Compound; Case; Theory; Remark; Result
amorphous In-Zn oxide (In:Zn = 2:1); O atom (bonded to 4 In at 2.17 to 2.41 Å), defect-free, quenched sample 8; r2SCAN; "such values missed their lab check; a learned potential made the glass; the sign means little, as η is near 1"; "¹⁷O quadrupolar coupling constant C_Q 2.17 MHz; quadrupolar asymmetry parameter η_Q 0.94"
amorphous In-Ga-Zn oxide (In:Ga:Zn = 2:1:2); "O atom (bonded to 2 In and 1 Zn; 3.36 Å from the defect) at interstitial H (charge +1; as a hydroxyl; nearest metals In at 2.6 Å, In at 2.7 Å, Ga at 2.7 Å, In at 2.8 Å and In at 3.0 Å)"; HSE06 on r2SCAN geometries; "such values missed their lab check; a learned potential made the glass"; ¹⁷O quadrupolar coupling constant C_Q 5.34 MHz
amorphous indium-gallium oxide (1:1 In:Ga); "O atom (bonded to 3 Ga; 3.03 Å from the defect) at an O vacancy (charge +2; the missing O was bonded to 1 In and 2 Ga; nearest metals Ga at 1.7 Å, Ga at 1.8 Å, In at 2.1 Å, Ga at 2.9 Å and Ga at 3.2 Å)"; r2SCAN; "such values missed their lab check; a learned potential made the glass; includes a lasting rearrangement of the glass"; "¹⁷O quadrupolar coupling constant C_Q 5.53 MHz; quadrupolar asymmetry parameter η_Q 0.33"
amorphous gallium-zinc oxide (2:1 Ga:Zn); "O atom (bonded to 3 Ga; to 2 Ga and 1 Zn without the defect; 1.93 Å from the defect) at an O vacancy (charge 0; the missing O was bonded to 3 Ga; nearest metals Ga at 1.5 Å, Ga at 1.9 Å, Ga at 2.2 Å, Ga at 3.1 Å and Zn at 3.4 Å)"; LAK on r2SCAN geometries; "such values missed their lab check; a learned potential made the glass; includes a lasting rearrangement of the glass"; ¹⁷O quadrupolar coupling constant C_Q 5.11 MHz
amorphous gallium-zinc oxide (5:1 Ga:Zn); "O atom (bonded to 3 Ga; 3.83 Å from the defect) at interstitial H (charge +1; as a hydroxyl; nearest metals Ga at 2.3 Å, Zn at 2.4 Å, Zn at 2.8 Å, Ga at 3.0 Å and Ga at 3.3 Å)"; r2SCAN; "such values missed their lab check; a learned potential made the glass"; "¹⁷O quadrupolar coupling constant C_Q 5.91 MHz; quadrupolar asymmetry parameter η_Q 0.38"
amorphous In-Ga oxide (In:Ga = 1:2); O atom (bonded to 2 In and 2 Ga at 1.90 to 2.29 Å), defect-free, quenched sample 5; HSE06 on r2SCAN geometries; "such values missed their lab check; a learned potential made the glass; the sign means little, as η is near 1"; ¹⁷O quadrupolar coupling constant C_Q 3.22 MHz
amorphous indium gallium zinc oxide with an atomic ratio of In:Ga:Zn = 1:4:1; "O atom (bonded to 2 Ga and 1 Zn; 2.90 Å from the defect) at interstitial H (charge +1; as a hydroxyl; nearest metals Zn at 2.4 Å, Ga at 2.5 Å, Ga at 2.5 Å, In at 2.7 Å and In at 2.8 Å)"; HSE06 on r2SCAN geometries; "such values missed their lab check; a learned potential made the glass"; ¹⁷O quadrupolar coupling constant C_Q 5.43 MHz
amorphous In-Zn oxide (In:Zn = 1:2); O atom (bonded to 1 In and 3 Zn at 1.95 to 2.18 Å), defect-free, quenched sample 5; r2SCAN; "such values missed their lab check; a learned potential made the glass"; "¹⁷O quadrupolar coupling constant C_Q 2.03 MHz; quadrupolar asymmetry parameter η_Q 0.67"
amorphous In-Ga-Zn oxide (In:Ga:Zn = 3:2:1); O atom (bonded to 2 In and 1 Ga at 1.86 to 2.12 Å), defect-free, quenched sample 3; HSE06 on r2SCAN geometries; "such values missed their lab check; a learned potential made the glass"; ¹⁷O quadrupolar coupling constant C_Q 6.31 MHz
amorphous indium gallium zinc oxide with an atomic ratio of In:Ga:Zn = 1:2:1; O atom (bonded to 2 Ga and 1 Zn at 1.80 to 1.97 Å), defect-free, melt-quenched sample 8; HSE06 on r2SCAN geometries; "such values missed their lab check; a learned potential made the glass"; ¹⁷O quadrupolar coupling constant C_Q 5.72 MHz
amorphous gallium-zinc oxide (1:1 Ga:Zn); "O atom (bonded to 1 Ga and 3 Zn; 3.11 Å from the defect) at an O vacancy (charge 0; the missing O was bonded to 1 Ga and 3 Zn; nearest metals Zn at 1.4 Å, Zn at 1.8 Å, Zn at 2.1 Å, Ga at 2.2 Å and Ga at 3.5 Å)"; LAK on r2SCAN geometries; "such values missed their lab check; a learned potential made the glass"; ¹⁷O quadrupolar coupling constant C_Q -3.02 MHz
amorphous indium-gallium oxide (2:1 In:Ga); "O atom (bonded to 3 In; 2.72 Å from the defect) at interstitial H (charge +1; as a hydroxyl; nearest metals Ga at 2.4 Å, In at 2.6 Å, Ga at 2.7 Å, In at 2.7 Å and Ga at 2.8 Å)"; LAK on r2SCAN geometries; "such values missed their lab check; a learned potential made the glass"; ¹⁷O quadrupolar coupling constant C_Q 2.29 MHz